First-principles data

1. Pt3CuAu2 [P-3m1]: r²SCAN ħω_p 6.84 eV, rms Fermi velocity ⟨v_F²⟩^(1/2) 7.94 ×10⁵ m/s, ρλ 8.50 ×10⁻¹⁶ Ω m², lowest plasma frequency ω<sub>p</sub> 5.56 eV, maximum plasma frequency 7.40 eV, ρ<sub>0λ</sub> along the best axis 7.12 ×10⁻¹⁶ Ω m²